Calculated properties

According to r²SCAN+rVV10, the reaction SnH4(g) → SnH3* + H* (dissociative adsorption; SnH3 goes to the Ge rest atom and H to the Ge adatom) at an adatom and the nearest rest atom (bare Ge and bare Ge) on clean Ge(111)-(2×2) with adatoms (1.66 nm² supercell) (remark: this method missed its lab check on barriers; a barrierless path may exist; a lower path may exist) has a transition-state energy relative to the adsorbed state of 0.44 eV, an ETS − E(separated reactants) of 0.13 eV, a barrier for the reverse reaction of 1.43 eV and an overall barrier height, largest energy difference between any state and a later, higher one of 0.44 eV.

At the hybrid DFT (HSE06) level, interstitial gold in 4H-SiC (4H polytype, charge +2, spin 1/2, about Cs symmetry, nucleus: Si with 4 C at 1.84 to 1.89 Å, 1.84 Å from the atom with the most spin, mean of 2 alike) shows a N↑ − N↓ in the atom's Voronoi cell of 0.006 electrons, a s-projected spin magnetization within the atom's PAW sphere of -0.003 electrons, a p-projected spin magnetization within the atom's PAW sphere of -0.005 electrons and an atomic d spin population ρd (PAW sphere) of 0.009 electrons.

According to DFT (r2SCAN), a gold-for-indium substitution in bixbyite In2O3 (Ia-3) (In site in a shell of 6 O, mean radius 2.18 Å, charge states +1 and 0 with net moments of 1 μB and 0 μB respectively, the 0 state being metastable) (remark: one charge is never the lowest (negative U); the host also self-traps holes; from an extrapolated curve; such barriers missed their lab check, and real ones can be far lower) has a classical h⁺ capture barrier (CCD curve crossing, q_initial = 0) of 0.01 eV.

At the DFT (r2SCAN) level, a chromium-for-silicon substitution in TiSi2 (Cmcm) (most stable of the symmetry-inequivalent sites, chemical-potential limits from the pure elements or the onset of spontaneous vacancies, other compounds neglected) (remark: not checked against measurements) shows a defect formation energy of dissolved Cr, Ti-rich chemical potentials, bulk Cr reference of 0.21 eV and a defect formation energy of dissolved Cr, Si-rich chemical potentials, bulk Cr reference of 0.92 eV.

At the DFT (r2SCAN) level, the Hf-decorated Mo(110)–bcc Ta(110) coincidence interface (substituting on the most compressed Mo site, solute coverage 1 atom/0.63 nm², coincidence of 9:8 surface cells, twist angle 19.5°, in-plane strain in Ta of 1.1% and 1.1%) (remark: not checked against measurements; an idealized interface, with no sites tried inside the Ta; an atom of the conductor has entered the other material) shows a ΔE_seg (bulk Mo substitutional reference, negative = exothermic segregation) of 0.15 eV.

At the optB86b-vdW level, a 6-layer stack of MoS2 in AbA BcB CaC AbA BcB AbA stacking (atomic planes listed from the bottom, A/B/C for anions and a/b/c for cations) (remark: not checked against measurements) shows an interlayer distance between the facing atomic planes of layers 1 and 2 from the bottom of 3.037 Å, an interlayer distance between the facing atomic planes of layers 2 and 3 from the bottom of 3.035 Å, an interlayer distance between the facing atomic planes of layers 3 and 4 from the bottom of 3.035 Å, an interlayer distance between the facing atomic planes of layers 4 and 5 from the bottom of 3.035 Å and an interlayer distance between the facing atomic planes of layers 5 and 6 from the bottom of 3.037 Å.

At the RPBE on r²SCAN geometries level, beryllium diffusion via vacancies in MoP (P-6m2) (substitutional on the Mo site, paired with V_Mo) (remark: not checked against measurements; a structure wasn't relaxed in its final electronic state; an upper bound; activation energies built on it missed their lab check) shows an activation energy for migration within the (001) plane of 3.71 eV, an upper bound on the migration barrier for three-dimensional diffusion of 4.01 eV and an E_saddle,max (solute hops) − E_min (solute–vacancy pair) of 2.85 eV.

At the DFT (r2SCAN) level, 3C-SiC (space group F-43m) doped with 1.5×10²¹ cm⁻³ Be occupying 3.12% of the Si sites (regular array of uncharged dopant atoms, r2SCAN-optimized cell of the undoped host, site point group 3m, spin-orbit effects omitted) (remark: not checked against measurements; another form is close in energy, and other methods may prefer it; its carriers are neither clearly free nor bound; the valence band edge is ill-defined) shows a calculated ⟨E⟩ − Ev of the minority-spin impurity band in the bandgap of 0.78 eV, a calculated onset of the impurity band in the gap (minority spin, VBM set to zero) of 0.49 eV, a calculated top of the minority-spin in-gap impurity band relative to the VBM of 0.96 eV, a minority-spin in-gap impurity band filling of 0.0 %, a Be character of the minority-spin in-gap impurity band of 7 % and a weight of the minority-spin in-gap impurity band on the neighbors of Be of 47 %.

According to harmonic transition-state theory on optB88-vdW//rev-vdW-DF2, the splitting of surface-bound HCOOH into surface-bound HCOO and H on the iridium (211) surface already carrying 1.6 cyclopentadienyl ligands per square nanometer (supercell area of 1.82 nm²) (remark: the same calculation in rev-vdW-DF2 missed its lab check on clean surfaces' barriers) has a log10 k_fwd (s⁻¹) at 200 °C of 12.9, a log10 k_fwd (s⁻¹) at 300 °C of 13.0, a log10 k_fwd (s⁻¹) at 400 °C of 13.0 and a base-10 logarithm of the per-site reverse rate constant in s⁻¹ at 300 °C and unit coverages of 2.2.

At the LAK on r²SCAN geometries level, an O atom (neighbours Ga at 1.90 Å (which has 5 O), Ga at 1.91 Å (4 O), Ga at 1.92 Å (3 O); 2.62 Å from the defect) at an O vacancy holding one H (charge +1; as H on metal; the missing O was bonded to 1 In and 2 Ga; nearest metals Ga at 1.8 Å, In at 2.3 Å, Ga at 3.0 Å, Ga at 3.6 Å and Ga at 3.7 Å) in indium gallium oxide (amorphous, 1 In per 5 Ga) (remark: such values missed their lab check; a learned potential made the glass; includes a lasting rearrangement of the glass) shows a NQCC C_Q for ¹⁷O of 4.94 MHz and an electric field gradient asymmetry parameter of 0.53.

According to PBEsol ΔSCF on r²SCAN+rVV10 geometries, a surface O atom (bonded to Si, and to W of the adsorbate; 0.1 Å below the adsorbate-free surface's top heavy atom) beside the adsorbed product of the step O-H* + WF6 → O-WF5* + HF on Si0.5Ge0.5(100), with OH on each dimer's Si and H on its Ge, on alternate sides of the row (coverage 0.82 per nm²) (remark: its lab check passed, but had no case like this; one random arrangement of the alloy; the product may have lower forms; less sure, as electrons probably drifted into a level that the hole pulls down) has a BE(O 1s) relative to E_vac of the surface prior to adsorption (single-line experimental calibration) of 536.45 eV.

At the HSE06 ΔSCF on r²SCAN+rVV10 geometries level, a Ga atom (in C4H10Ga; bonded to 2 C, and to 2 N and Al of the surface) of reacted GaEt3 (split into C4H10Ga (on Al and N) and C2H5 (on Al)) on clean (10-10)-oriented AlN surface (areal coverage of 1.08 per square nanometer) (remark: not checked against measurements; other products may be lower) shows a Ga 2p3/2 CLS relative to gas-phase GaEt3 reference (Ga bonded to 3 C) of -0.68 eV.

According to DFT (r2SCAN), a Ga atom (bonded to 4 O; 3.67 Å from the defect) at an O vacancy holding one H (charge +1; as H on metal; the missing O was bonded to 1 In, 1 Ga and 1 Zn; nearest metals Zn at 1.9 Å, In at 2.2 Å, In at 3.0 Å, Zn at 3.1 Å and Zn at 3.1 Å) in amorphous oxide with a metal composition of In:Ga:Zn = 2:1:3 (remark: such values missed their lab check; a learned potential made the glass; includes a lasting rearrangement of the glass; the sign means little, as η is near 1) has a ⁷¹Ga quadrupolar coupling constant C_Q of 22.2 MHz and an electric field gradient asymmetry parameter of 0.98.

At the PBE0-D3(BJ)/SMD//B3LYP-D4 level, H3O⁺-assisted hydrolysis of Ti(OH)3–OTi(OH)3 (a cluster mimicking TiO2) at the Ti–O bond in water (with 3 extra water molecules treated explicitly, 1 mol L⁻¹ etchant, via hydrolysis) (remark: this method missed its lab check; includes the metal's uptake of water; the metal may hold too few waters; forms with a further bridge, which can be much lower, were left out) shows a Gibbs free energy of the reactant complex relative to the separated reactants at 25 °C of -6.3 kJ/mol, a free energy change from the separate reactants to the Ti-O bond-breaking transition state at 25 °C of 46.5 kJ/mol and a product-complex free energy at 25 °C, referenced to the free reactants of 23.4 kJ/mol.

According to PBEsol ΔSCF on r²SCAN+rVV10 geometries, a C atom (bonded to 3 H and N; one of 6 alike) of intact adsorbed SiH(NMe2)3 on fluorinated monoclinic HfO2(-111) surface (18.3 F/nm²) (areal coverage of 0.76 per square nanometer) (remark: its lab check passed, but had no case like this; the surface is metastable, as it has a lower form; a bond of the surface opens) has a BE(C 1s) relative to E_vac of the surface prior to adsorption (single-line experimental calibration) of 292.94 eV.

At the DFT (r2SCAN) level, In2O3 (Ia-3) doped with lanthanum to 4.8×10²⁰ cm⁻³ (1.56% of the indium sites) (neutral impurity under periodic boundary conditions, site surrounded by 6 O, site-symmetry group 2, cell held at the undoped r2SCAN lattice, without spin-orbit coupling) (remark: not checked against measurements; another form is close in energy, and other methods may prefer it) shows a root-mean-square matrix element for electron scattering by dopants, multiplied by the cell volume, at wavevector transfer 0.54 Å⁻¹ and 0.99 eV from the band edge of 52 eV Å³.

At the RPBE//r²SCAN+rVV10 level, the reaction Al* + GaCl3(g) → [1 Ga in Al's place]* + AlCl3(g) at a top Al atom (originally bonded to 3 O) on clean (0001) facet of α-Al2O3 (1.37 nm² supercell) (remark: not checked against measurements) shows a conversion reaction energy of 1.23 eV.

At the RPBE//rev-vdW-DF2 level, the SiHCl3* → SiCl3* + H* reaction on CO-precovered (6.2 CO/nm²) RuSi(110) of CsCl type with Ru/Si termination (supercell area of 0.97 nm²) (remark: DFT didn't follow the whole path) shows a TS energy vs. gas-phase reactant of 1.30 eV.

According to PBEsol on rescaled r²SCAN geometries, a freestanding 0.48-nm-diameter nanowire oriented along the [0001] direction of NbSi2 (P6_222) (8 atoms per unit cell, composition Nb3Si5) (remark: this method missed its lab check on elements' work functions; partly reconstructed from the ideal cut) has a WF of 4.31 eV.

According to HSE06 on r²SCAN geometries, an O atom (bonded to 2 Ga and 1 Zn; 3.67 Å from the defect) at interstitial H (charge +1; as a hydroxyl; nearest metals Zn at 2.4 Å, Ga at 2.5 Å, Ga at 2.8 Å, Ga at 2.8 Å and Ga at 2.9 Å) in gallium zinc oxide (amorphous, 2 Ga per 1 Zn) (remark: such values missed their lab check; a learned potential made the glass; includes a lasting rearrangement of the glass) has a NQCC C_Q for ¹⁷O of -5.42 MHz.

At the RPBE//r²SCAN+rVV10 level, the reaction GeH4(g) + NH2* → NH(GeH3)* + H2(g) (exchange with a surface group; the two bonds swap partners) at a surface Ga atom on otherwise H-covered GaN(0001) (H on three top atoms in four, a neighbouring Ga bears H, 1.05 nm² cell) (remark: not checked against measurements; the surface rearranged as it relaxed) shows an activation energy from an intermediate of 1.30 eV, an ETS − E(separated reactants) of 0.79 eV and an activation energy of the reverse reaction starting from an intermediate of 0.90 eV.

At the DFT (r2SCAN) level, an In atom (bonded to 5 O at 2.09 to 2.20 Å) in indium gallium oxide (amorphous, 1 In per 1 Ga) (pristine structure from quench run 6) (remark: such values missed their lab check, which had only other elements; a learned potential made the glass) shows a C_Q (e²qQ/h) of ¹¹⁵In of 181 MHz and an electric field gradient asymmetry parameter of 0.42.

According to r²SCAN ΔSCF, an In atom (with a share of the trapped electrons; neighbours O at 2.14, 2.26, 2.28, 2.34 and 2.39 Å; nearest metal In at 2.86 Å; 2.01 Å from the defect) at an O vacancy holding one H (charge -1; as H on metal; the missing O was bonded to 3 In and 1 Zn; nearest metals In at 2.0 Å, In at 2.0 Å, Zn at 2.3 Å, In at 2.5 Å and In at 3.7 Å) in amorphous In-Ga-Zn oxide (In:Ga:Zn = 5:1:3) (remark: not checked against measurements; a learned potential made the glass; it may ionize in a larger cell; metals trap two of the electrons, and in HSE06 such forms are almost never as stable as charge +1; without the cell's charged background, about 0.2 eV higher per unit of positive charge) has an In 3d binding energy relative to the average for indium in the defect-free film of -0.51 eV.

According to PBEsol at r²SCAN's lattice, a defect pair of an oxygen vacancy defect and an aluminum-for-lanthanum substitution in hexagonal La2O3 (P-3m1) (charge 0, at a 4-fold site of O, C1 but nearly Cs symmetry, local vibrational mode: the 2nd highest of 2) (remark: its lab check passed, but had no case like this; may lie within the host's longitudinal optical band) has a harmonic vibrational wavenumber of 545 cm^-1.

According to optB88-vdW//rev-vdW-DF2, the reaction Cu(P(CH3)3)Cp(g) + 1/3 (CH3)2NNH2(g) → Cu(s) + CpH(g) + P(CH3)3(g) + 1/3 CH3NCH2(g) + 1/6 N2(g) (remark: this method missed its lab check, putting depositions too far uphill) has an electronic reaction energy ΔEr of -0.23 eV, a Gibbs free energy of reaction at 200 °C and 1 bar partial pressure of each gas of -1.11 eV, a Gibbs free energy of reaction at 300 °C and 1 bar partial pressure of each gas of -1.27 eV and a Gibbs free energy of reaction at 400 °C and 1 bar partial pressure of each gas of -1.43 eV.

At the HISS level, carbon on the oxygen site with added hydrogen near the interface of a-Al2O3 on a-InGa3Zn2O8 (a-InGa3Zn2O8 side of interface 1, d = 1.0 Å) (remark: one site in one model; a nearby site is lower; a lower state of another sort isn't counted; includes a wider rearrangement of the stack; an unsure charge correction; the passivant doesn't stay bonded at the defect; not checked against measurements) shows an energy released on binding a free H atom, with the defect in charge state +4 both before and after of 2.55 eV.

At the level of a mean-field microkinetic model on RPBE//rev-vdW-DF2 (worse than guessing on published processes), thermal ALD of Co on Co(0001) from Co(acac)2, then O2, then CH3OH (doses: 10 Pa for 2 s then 100 Pa for 10 s then 100 Pa for 10 s, with 5 s purges, acac: acetylacetonate) (remark: this model missed its lab check; the model has no sink for the precursor's carbon, so any that stays limits growth; saturation is unsure, as dense layers rebuild the surface; no growth of Co, with solid Co3O4 favoured; that may be false, as this functional puts deposition too far uphill) shows a net Co deposition per ALD cycle at 100 °C of 0.00 atoms/nm², a net Co deposition per ALD cycle at 200 °C of 0.00 atoms/nm², a net Co deposition per ALD cycle at 300 °C of 0.00 atoms/nm² and a net Co deposition per ALD cycle at 400 °C of 0.00 atoms/nm².

At the binary-encounter-Bethe (BEB) theory on G0W0 levels//ωB97X-D3(BJ) level, gaseous Si(SiH3)F3 (name: trifluoro(silyl)silane) (remark: this method missed its lab check) shows a maximum total electron-impact ionization cross section of 9.69 Å².

At the DFT (r2SCAN) level, Ni migration by the interstitial mechanism in W (Pm-3n) (remark: this method missed its lab check) shows an energy of the highest transition state relative to the substitutional impurity of 4.80 eV.

At the hybrid DFT (HSE06) level, O interstitial defect in amorphous InGaZnO4, cooling rate = 270 K/ps (at a site where it sits at charge 0 as a peroxide ion, one O bonded to Zn at 1.94 and 1.98 Å, the other O to Zn at 1.93 Å and In at 2.15 Å, EF at the CBM, referenced to ½O2) (remark: a learned potential made the glass; not checked against measurements, and a related check on crystals missed; one site in one model; includes a lasting rearrangement of the glass) shows an E_form, charge state -2 of -0.61 eV.

At the RPBE//r²SCAN+rVV10 level, the reaction O-H* + O-Mg(OH)* → (O)2Mg* + H2O (condensation; following O-H* + MgCp2 → O-Mg(C5H5)* + CpH and then O-Mg(C5H5)* + H2O → O-Mg(OH)* + CpH; the grafted Mg is bonded to one O and two OH of the surface) on amorphous SiO2 with 4.1 OH per nm² (1.45 nm² cell) (remark: not checked against measurements; one patch of a glass that a learned potential made; the starting surface has a lower form) shows an Ea of 0.13 eV, a reverse activation barrier Ea,r with respect to the adsorbed products of 0.22 eV and an overall kinetic barrier (largest E_later − E_earlier over all pairs of states, counting desorption) of 0.68 eV.

According to transition-state theory on r²SCAN+rVV10, the ligand transfer F* + Al(CH3)3 → CH3* + AlF(CH3)2, which hands CH3 to a top La atom (originally bonded to 9 F; already with 1 CH3 in place of as many F) on LaF3(0001) (1.33 nm² cell) (remark: this method missed its lab check on barriers; a higher saddle may lie on the way; a lower path may exist; the products lie above the transition state) has a log10 of the rate per vacant site in s⁻¹ for barrier crossing from the gas phase, 1 Torr and 250 °C of -3.1, a log10 of the rate per vacant site in s⁻¹ for barrier crossing from the gas phase, 1 Torr and 350 °C of -2.8, a log10 of the unimolecular rate constant in s⁻¹ at 150 °C, adsorbed state to transition state of -6.8, a log10 of the unimolecular rate constant in s⁻¹ at 250 °C, adsorbed state to transition state of -3.0 and a log10 of the unimolecular rate constant in s⁻¹ at 350 °C, adsorbed state to transition state of -0.5.